When SO2 adsorbed on Si(100)-(2×1), with one H on each dimer atom (coverage 0.85 per nm², reacted: 1 of its O on 1 Si, its S on 1 Si, inserted into a surface bond, and in the surface 1 Si-Si bond opened) is calculated with r2SCAN+rVV10 (remark: not checked against measurements; other products may be lower), the reactive adsorption energy relative to the gas-phase molecule (negative = exothermic) is -0.89 eV.
We ran ωB97M-V//r2SCAN+rVV10 on Zr(NMe2)4 adsorbed on α-quartz SiO2(0001) with 9.7 geminal silanols per nm² (coverage 0.70 per nm², reacted: ZrC8H25N4 (with H from the surface, on O)) (remark: the same calculation in r2SCAN+rVV10 missed its lab check; other products may be lower) and found that its reactive adsorption energy relative to the gas-phase molecule (negative = exothermic) is -2.27 eV.
We ran RPBE-D3//r2SCAN+rVV10 on CF2 on a Si0.5Ge0.5(100) slab with Si-bound OH and Ge-bound H on each dimer, on alternating sides of the row (coverage 0.82 per nm², reacted: its C on 1 Ge and 1 Si, inserted into a surface bond, and in the surface 1 Ge-Si bond opened) (remark: not checked against measurements; one random arrangement of the alloy; other products may be lower) and found that its reactive adsorption energy relative to the gas-phase molecule (negative = exothermic) is -2.18 eV.
When adsorbed O3 on a bare monoclinic HfO2 (001) surface (coverage 0.95 per nm², reacted: split into O2 (on Hf) and O (on Hf and O), 1 O-O bond opened) is calculated with HSE06-D3//r2SCAN+rVV10 (remark: the surface is metastable, as it has a lower form; other products may be lower), the reactive adsorption energy relative to the gas-phase molecule (negative = exothermic) is -1.49 eV.
When N adatom on amorphous Al2O3 with 7.2 OH/nm² (coverage 0.90 per nm², reacted: NH (with H from the surface, on O)) is calculated with RPBE-D3//r2SCAN+rVV10 (remark: not checked against measurements; one small patch, and a learned potential made the glass; the surface is metastable, as it has a lower form; other products may be lower), the reactive adsorption energy relative to the gas-phase molecule (negative = exothermic) is -2.42 eV.